## amorphous La2Si2O7, one Ar atom, at one cell's bottleneck, in a ring of 2 La, 2 Si and 4 O atoms, centred 1.89 Å from the nearest atom of the undisturbed glass, closest contact Ar to O 2.49 Å
r2SCAN+rVV10 results
remark: not checked against measurements; a learned potential made the glass; bonds of the glass change
activation energy of permeability (peak of the lowest-barrier path across the glass, gas-phase reference): 2.82 eV
migration barrier from the lowest-energy site to the highest saddle point on the most favorable path through the glass: 2.45 eV
ZPE-corrected minus uncorrected permeation barrier: 0.04 eV